crystal, case, method, remark, result
"initially bare Si(100), with buckled dimers (p(2×2)), after adding 13.5 F per nm²", "one impact of a neutral 50 eV Ar atom, incident at 55° from the normal, on a line that passes 1.98 Å from F 1.0 Å above the top and 0.81 Å from F 0.9 Å above the top, slab at 0 K", PBEsol on r2SCAN geometries, "not checked against measurements; the slab is thin for this impact; one trajectory, not a mean", residual energy change ΔE (relaxed slab and departed species at rest minus unperturbed slab and free projectile) 6.73 eV
"aminated monoclinic HfO2(001), with 3.8 bridging NH2 and 3.8 bridging OH per nm², after adding 3.8 HF per nm²", "one impact of a neutral 50 eV Ar atom, normal-incidence trajectory, lateral offset 0.12 Å from F (0.3 Å above top) and 1.94 Å from Hf (0.8 Å below top), T = 0 K", r2SCAN+rVV10 on r2SCAN geometries, "not checked against measurements; one trajectory, not a mean", residual energy change ΔE (relaxed slab and departed species at rest minus unperturbed slab and free projectile) 3.15 eV
rearranged form of bare β-Si3N4(0001), "one impact of a neutral 5 eV O atom, incident along the normal, on a line that passes 1.78 Å from N 0.8 Å below the top and 0.46 Å from Si 1.9 Å below the top, slab at 0 K", r2SCAN+rVV10 on r2SCAN geometries, "not checked against measurements; one trajectory, not a mean", "long-term energy change, relaxed O-bearing slab and sputtered species at rest, relative to the intact slab plus the free O projectile -3.20 eV"